DFT results

At the DFT (PBEsol) level, triclinic Ti2CoAl2 [No. 2] (remark: doubtful: it relaxed to a cell whose proportions differ from the given one's by over 8%) shows a volume per atom of 14.3 Å3/atom. At the r2SCAN meta-GGA level, Mg3Ir2Ag [P4/mmm] shows a mean density of states in a window of roughly ±0.4 eV centred on EF of 0.349 states/eV per atom. According to HSE12s, Hg2Ag3 [C2/m] (remark: without LO-TO splitting) has a top zone-centre optical mode of 118 cm⁻¹. According to DD-RSH-CAM, ScIn2AlN4 [Cmmm] has a computed Eg^dir of 2.086 eV. According to DFT (PBEsol), hexagonal Ti2In [No. 194] has an ab-plane ρ × λ of 16.81 10⁻¹⁶ Ω m², a ρλ along the c-axis of 5.927 10⁻¹⁶ Ω m², a VRH Poisson's ratio of 0.300, a longitudinal wave velocity of the polycrystalline aggregate of 5.365 km/s, an isotropic aggregate VS of 2.868 km/s and a θD^el of 364.6 K. According to rev-vdW-DF2, AsSeCl [R3m] has a volume per atom of 24.3 Å3/atom. According to r2SCAN meta-GGA, PdInSn [F-43m] (remark: without LO-TO splitting) has a top zone-centre optical mode of 146 cm⁻¹. According to MACE-MPA-0 (machine-learned potential), LuNbO4 [Cmc21] has a minimum optical phonon frequency ω_min at the Γ point (imaginary modes negative) of 66.84 cm⁻¹.